DFT results

Task: estimate the r²SCAN result for the recoil ejection of HfF from the surface of surface-fluorinated monoclinic HfO₂(1̄11) (F areal density 18.3 nm⁻²) (kick along the outward surface normal applied to HfF as a unit, 3 Hf-O and 4 Hf-F surface bonds, Hf 1.78 Å beneath the topmost atom, 1.31 nm² supercell, T = 0 K) (remark: not checked against measurements).
Answer: frozen-atom removal energy (to take neutral HfF far away with every atom frozen) 20.27 eV

Task: estimate the optB88-vdW//rev-vdW-DF2 result for WF₆(a) → WF₅(a) + F(a) on Si-terminated t-WSi₂(112) predosed to a coverage of 6.4 Cl atoms/nm² (surface cell area 1.24 nm²) (remark: the same calculation in rev-vdW-DF2 missed its lab check on clean surfaces' barriers; the layer has a lower arrangement that the search missed; the surface itself rearranges; may include a further rebuilding of the surface; it binds differently on the clean surface; the clean surface's value is doubtful).
Answer: energy of the transition state less that on the clean surface, both relative to the gas 1.14 eV

Q: What does RPBE//r2SCAN+rVV10 give for the reaction Mg(C5H5)2(g) + H* → MgC5H5* + C5H6(g) (exchange with a surface group; the molecule's C atom bonds to the surface group's H atom, and the rest of the molecule stays on the surface) at a surface N adatom on H-covered GaN(0001) surface with (2×2) periodicity and N adatoms (1.05 nm² surface cell) (remark: not checked against measurements; the saddle covers only part of the step)?
A: The activation barrier (largest rise from a minimum to a saddle) is 1.56 eV and the reverse barrier (largest rise from a minimum to a saddle) is 0.59 eV.

Q: What does r²SCAN give for an Co-atom interstitial in amorphous SiCN:H film material with hydrogen concentration of 21 at.% (q = 0, mean over supercells) (remark: not checked against measurements; the glass is a bond-switching model; the guest binds to a flaw of the glass in some cells; charge or spin leaves the guest in some cells; an electronic state is unsure)?
A: The barrier to migrate 10 Å from its lowest site is 2.52 eV.

Task: estimate the HSE06 on r2SCAN geometries result for an O atom (bonded to 3 Ga; to 2 Ga without the defect; 3.34 Å from the defect) at an O vacancy (charge +2; the missing O was bonded to 3 Ga; nearest metals Ga at 2.0 Å, Ga at 2.2 Å, Ga at 2.6 Å, Ga at 3.1 Å and Ga at 3.4 Å) in amorphous Ga₂O₃ (remark: such values missed their lab check; a learned potential made the glass).
Answer: quadrupole coupling C_Q of ¹⁷O 4.95 MHz

Q: What does LAK on r2SCAN geometries give for MgZnO₂:In (space group Pmc2₁) with In substituting 6.25% of Mg, [In_Mg] = 1.3×10²¹ cm⁻³ (atomically ordered alloy, neutral dopants on a regular lattice, r2SCAN cell of the dopant-free crystal, SOC off) (remark: not checked against measurements)?
A: The number of free electrons per dopant is 1.

Q: What does HSE06-D3(BJ)//r2SCAN+rVV10 give for the reaction Li(dmae)* → Li vacancy + Li(dmae)(g) (dmae = 2-dimethylaminoethoxide) at a top Li atom (originally bonded to 5 F) on LiF(100) slab (1.18 nm² surface cell) (remark: not checked against measurements)?
A: The desorption energy of the etch product is 4.10 eV.

Task: estimate the LAK on r2SCAN geometries result for an O atom (bonded to 4 Zn; 3.41 Å from the defect) (the higher in coupling of 2 such) at interstitial H (charge +1; as a hydroxyl; nearest metals Zn at 2.2 Å, Zn at 2.4 Å, Zn at 2.6 Å, Zn at 2.7 Å and In at 2.8 Å) in amorphous ternary oxide containing indium and zinc in a mole ratio of 1 to 5 (remark: such values missed their lab check; a learned potential made the glass).
Answer: quadrupole coupling C_Q of ¹⁷O 3.05 MHz

Q: What does collision-limit rate theory on PW6B95-D3(BJ)//ωB97X-D3(BJ) give for Hf(C₂H₅)F₃ + Zn(C₂H₅)₂ → Hf(C₂H₅)₂F₂ + Zn(C₂H₅)F (gas-phase ligand exchange) (remark: not checked against measurements; no saddle was found, and the real rate may be far lower)?
A: The log10 of an upper bound on the rate constant in cm³ molecule⁻¹ s⁻¹ (100 °C, high-pressure limit) is -24.9, the log10 of an upper bound on the rate constant in cm³ molecule⁻¹ s⁻¹ (200 °C, high-pressure limit) is -21.7, the log10 of an upper bound on the rate constant in cm³ molecule⁻¹ s⁻¹ (300 °C, high-pressure limit) is -19.5 and the log10 of an upper bound on the rate constant in cm³ molecule⁻¹ s⁻¹ (400 °C, high-pressure limit) is -18.0.

Q: What does HSE06 on r2SCAN geometries give for an O atom (bonded to 1 In and 2 Ga; to 1 In and 3 Ga without the defect; 3.05 Å from the defect) at an O vacancy (charge +2; the missing O was bonded to 2 In and 1 Ga; nearest metals In at 2.2 Å, In at 2.3 Å, Ga at 2.8 Å, Ga at 3.3 Å and Ga at 3.5 Å) in amorphous In-Ga oxide (In:Ga = 1:2) (remark: such values missed their lab check; a learned potential made the glass; includes a lasting rearrangement of the glass)?
A: The quadrupole coupling C_Q of ¹⁷O is 4.60 MHz.

Task: estimate the optB88-vdW on rev-vdW-DF2 geometries result for an ordered monolayer of the thiol C11H25NS (R-SH → RS* + H*, R = 11-aminoundecyl, H* on a surface anion) on pristine (101̄0) face of AlN (packing density 4.32 molecules/nm², 2 per supercell) (remark: not checked against measurements).
Answer: reaction energy per molecule (from the uncoated surface and the gas, negative if favourable) -4.37 eV

Q: What does HSE06 on r2SCAN geometries give for a Zn atom (bonded to 4 O; 3.72 Å from the defect) at an O vacancy with two H 4.3 Å away (charge 0; as two H on metals; the missing O was bonded to 4 In; the metals nearest to the vacant site are In at 2.2 Å, In at 2.7 Å, In at 2.7 Å, In at 2.9 Å and Zn at 3.0 Å) in amorphous ternary oxide containing indium and zinc in a mole ratio of 1 to 2 (remark: such values missed their lab check; a learned potential made the glass; includes a lasting rearrangement of the glass)?
A: The quadrupole coupling C_Q of ⁶⁷Zn is 11.6 MHz.

Task: estimate the HSE06 on r2SCAN geometries result for an O atom (bonded to 4 In; 2.75 Å from the defect) at an O vacancy with one H 3.9 Å away (charge +1; as H on metal; the missing O was bonded to 1 In and 3 Zn; the metals nearest to the vacant site are Zn at 2.0 Å, Zn at 2.1 Å, Zn at 2.4 Å, In at 2.5 Å and In at 3.0 Å) in a-InGaZnO (In:Ga:Zn = 3:1:1) (remark: such values missed their lab check; a learned potential made the glass; the sign means little, as η is near 1).
Answer: quadrupole coupling C_Q of ¹⁷O 1.55 MHz

Task: estimate the rev-vdW-DF2 result for CH₃CH(CH₃)NCCH₃ on Co/Si-terminated CoSi₂(110).
Answer: shortest bond from adsorbate C to surface Si 1.89 Å, shortest bond from adsorbate N to surface Si 1.89 Å, longest C-C bond length within the adsorbate 1.53 Å and longest C-N bond length within the adsorbate 1.49 Å

Q: What does HSE06 on r2SCAN geometries give for an O atom (bonded to 1 In, 1 Ga and 1 Zn; 2.93 Å from the defect) at interstitial H (charge -1; as a hydroxyl; nearest metals Zn at 2.5 Å, Zn at 2.6 Å, In at 2.8 Å, Ga at 3.0 Å and In at 3.2 Å) in amorphous In-Ga-Zn oxide (In:Ga:Zn = 2:1:3) (remark: such values missed their lab check; a learned potential made the glass; it may ionize in a larger cell; metals trap two of the electrons, and in HSE06 such forms are almost never as stable as charge +1; includes a lasting rearrangement of the glass)?
A: The quadrupole coupling C_Q of ¹⁷O is 4.97 MHz.

Q: What does r²SCAN give for substitutional In on the Nb site (In_Nb) in hexagonal NbB₂ (P6/mmm, hexagonal)?
A: The Bader charge of In is 1.33 e, the magnetic moment of In is 0 μB, the relaxation volume is 4.2 Å³, the shortest In-B distance is 2.49 Å and the shortest In-Nb distance is 3.10 Å.

Task: estimate the HSE result for an O vacancy with 2 N in place of 2 O beside it near the interface of SiO2 on the polar faces of GaN (depth 0.7 Å in a-SiO₂ from interface 1 with the Ga face (0001) of GaN) (remark: one site in one model; one charge is only metastable; the defect moves or rebonds away from this site; includes a wider rearrangement of the stack; this method missed its lab check).
Answer: transition level above valence band of GaN (0/-1) 3.40 eV and transition level above valence band of GaN (-1/-2) 3.86 eV

Task: estimate the ωB97M-V//ωB97X-D3(BJ) result for Ti(CH₃O)₂Cl₂ + CH₃OH → Ti(CH₃O)₃Cl + HCl (gas-phase protonolysis) (remark: this method missed its lab check on activation energies; the saddle lies below the separated products).
Answer: activation enthalpy at 298 K (from separated reactants, singlet path) 8.2 kJ/mol

Task: estimate the r2SCAN-D4/SMD//B3LYP-D4 with no outer waters result for the aqueous conversion of [Ca(C6H5O7)(OH)(H2O)3]²⁻ (distorted capped trigonal prismatic, singlet, ligand bound by 1 alcohol OH and 2 carboxyl O, protonated at coordinated alcohol O) to [Ca(C6H4O7)(H2O)5]²⁻ (capped trigonal prismatic, singlet, ligand bound by 1 alcohol O and 1 carboxyl O) (balanced by liquid water; ligand, in any protonation state: citrate) (remark: not checked against measurements).
Answer: standard Gibbs energy change at 25 °C 26.4 kJ/mol

Q: What does r2SCAN+rVV10 give for the reaction HF(g) → F(surface) + 1/2 H2(g) on F adsorbed on clean Cu(100), coverage 3.9 nm⁻² (1.01 nm² surface cell) (remark: this method missed its lab check)?
A: The mean reaction energy (from zero up to this coverage) is -0.49 eV.

Q: What does ωB97M-V/SMD//B3LYP-D4 give for the fourth transition state in the aqueous cleavage of the Si-O bond of SiF3-OSi(OH)3 (a cluster model of SiO2) by HF2⁻ (2 further explicit waters, etchant at 1 mol/L, associative path; at this point: Si-O breaks)?
A: The Si-O Wiberg bond order (bond to the leaving group) is 0.04, the intrinsic atomic orbital charge on the central Si is 2.09 e and the intrinsic atomic orbital charge on the leaving O is -0.92 e.

Q: What does HSE06-D3(BJ)//r2SCAN+rVV10 give for the reaction Zr(OCH3)3* + F* + CH3OH(g) → Zr(OCH3)4* + HF(g) at a top Zr atom (originally bonded to 6 F) on amorphous ZrF4 (1.39 nm² cell) (remark: not checked against measurements; a state may be metastable; one site of one small amorphous model)?
A: The reaction energy of the ligand's uptake is 0.73 eV.

Task: estimate the r²SCAN result for a near-interface V_Ga-H defect in a pseudomorphic Al₀.₂₅Ga₀.₇₅N/GaN(0001) heterostructure (4.2 Å into the Al0.25Ga0.75N from interface 1, the Ga face, (0001), of GaN against Al0.25Ga0.75N) (remark: one site in one model; the same calculation in HSE06 missed its lab check).
Answer: transition level above valence band of GaN (0/-1) 0.82 eV and transition level above valence band of GaN (-1/-2) 1.21 eV

Task: estimate the rev-vdW-DF2//r2SCAN+rVV10 result for the reaction O(surface) + Cl2(g) → 2 Cl(surface) + 1/2 O2(g) on initially bare α-quartz SiO2(0001), closed by siloxane bridges, after replacing 7.0 O per nm² by 2 Cl each (1.44 nm² cell) (remark: not checked against measurements; a rebuilt layer, which a real surface needn't reach).
Answer: mean reaction energy (from zero up to this coverage) 0.60 eV

Q: What does r2SCAN+rVV10 give for a free-standing (110) film of 6 cation layers cut from rutile (P42/mnm) TiO2 (2×1 cell, bare, doped with 2 Sc for Ti and 1 O vacancy per 38 Å² cell, dopants in the outermost cation layer) (remark: this method missed its lab check)?
A: The segregation energy from the film's middle (negative if favorable) is -0.431 eV per Sc.

Q: What does r2SCAN + transition-state theory give for interstitial hydrogen in amorphous indium gallium tin oxide (In:Ga:Sn = 4:1:1) (simulation cell of 155 atoms, sample ID 3) (remark: a learned potential made the glass; not checked against measurements)?
A: The ratio of the proton's diffusivity to the deuteron's (at 100 °C) is 1.3, the ratio of the proton's diffusivity to the deuteron's (at 200 °C) is 1.3, the ratio of the proton's diffusivity to the deuteron's (at 300 °C) is 1.4 and the ratio of the proton's diffusivity to the deuteron's (at 400 °C) is 1.4.

Task: estimate the DD-r2SCAN result for the Bi-Si pair (Bi_Si–Siᵢ) in diamond cubic Si (total magnetic moment 0 μB for q = +1 and 1 μB for q = 0, metastable configuration at q = 0) (remark: such barriers missed their lab check, and real ones can be far lower).
Answer: Marcus capture barrier (electron capture at charge +1) 0.10 eV and Marcus capture barrier (hole capture at charge 0) 2.39 eV

Task: estimate the RPBE on r2SCAN geometries result for substitutional Bi on the B site (Bi_B) in hexagonal ZrB₂ (P6/mmm, hexagonal) (remark: not checked against measurements; may not be converged with the cell's size).
Answer: solution energy (against bulk Bi and bulk B) 9.92 eV

Task: estimate the r²SCAN result for a Zn atom (bonded to 4 O; 2.18 Å from the defect) at an O vacancy (charge 0; the missing O was bonded to 2 In and 2 Zn; nearest metals In at 1.9 Å, In at 1.9 Å, Zn at 2.2 Å, Zn at 2.3 Å and Ga at 3.4 Å) in InGaZnO₄ (amorphous, quench rate = 3 K/ps) (remark: not checked against measurements; a learned potential made the glass; with the core hole its sign may differ).
Answer: initial-state Zn 1s binding-energy shift (relative to its element's mean in the defect-free film) 0.54 eV and initial-state Zn 1s binding-energy shift (relative to the same atom without the defect) 0.59 eV

Task: estimate the rev-vdW-DF2 result for solid Y(C5H4SiMe3)3 (C5H4SiMe3 has SMILES C[Si](C)(C)c1cc[cH-]c1) (molecular crystal, space group Pbca, Z = 8).
Answer: mean Y-C bond length 2.690 Å, shortest intermolecular C-H contact 2.69 Å, shortest intermolecular H-H contact 2.18 Å and shortest intermolecular C-C contact 3.47 Å

Task: estimate the DD-PBE0 on r2SCAN geometries result for an extra W atom in organosilicate glass (SiCOH) with CH2 as a quarter of its bridges (charge +1, Fermi level at mid-gap, mean over cells' lowest sites) (remark: not checked against measurements; the glass is a bond-switching model; this method may prefer other sites).
Answer: solution energy (against a free W atom) -1.87 eV

Task: estimate the r2SCAN+rVV10 result for the band of the symmetric Mo-C stretch of CH3 bonded to three Mo (one mode per cell) at the reacting site after the step AlMe3 → AlMe2* + Me* on clean Mo(110) (cell area 1.1 nm²) (remark: the product may have lower forms).
Answer: mean length of the stretching bonds 2.345 Å and Cartesian force constant between the bond's two atoms (along the bond) 3.7 eV/Å²